Formula, Space group, Case, Functional, Remark, Result
In5Ge, -, "film, in (010) orientation,, ca. 8 Å thick", GGA-PBEsol, -, mean density of states in a window of roughly ±0.2 eV centred on EF 0.474 states/eV per atom
Sn3Pt2RhLa3, #189, "(10-10) surface plane, thickness t = 19.7 Å", GGA-PBEsol, -, mean density of states in a window of roughly ±0.2 eV centred on EF 0.458 states/eV per atom
InAgIrMg, #216, -, LDA (VWN), -, mean density of states in a window of roughly ±0.2 eV centred on EF 0.405 states/eV per atom; Fermi-surface average of vF 7.825 10⁵ m/s
Sn4CdTe5, #87, -, r²SCAN, -, mean density of states in a window of roughly ±0.2 eV centred on EF 0.104 states/eV per atom
MoPAs, #36, "(010) surface plane, thickness t = 11.5 Å", DFT-LDA, -, mean density of states in a window of roughly ±0.2 eV centred on EF 0.348 states/eV per atom
Cu4Au5, #139, "(001) surface plane, thickness t = 5.5 Å", HSE, doubtful, mean density of states in a window of roughly ±0.2 eV centred on EF 0.239 states/eV per atom
Ga2Ni2Ca, #129, -, r²SCAN, -, mean density of states in a window of roughly ±0.2 eV centred on EF 0.583 states/eV per atom
AuPt2Hf, #123, "(110) surface plane, thickness t = 7.3 Å", GGA-PBEsol, -, mean density of states in a window of roughly ±0.2 eV centred on EF 0.400 states/eV per atom